Calculated properties

r²SCAN+rVV10 with HSE06 band edges predicts that a cubic LaP(100)/cubic SrTiO3(100) junction has an E_v(film) - E_v(substrate) of 2.96 eV and an E_c(film) - E_c(substrate) of -0.297 eV.

r²SCAN+rVV10 with HSE06 band edges predicts that a rhombohedral BiFeO3(11-20)/tetragonal SnO2(100) junction has an E_v(film) - E_v(substrate) of 0.905 eV and an E_c(film) - E_c(substrate) of 1.43 eV.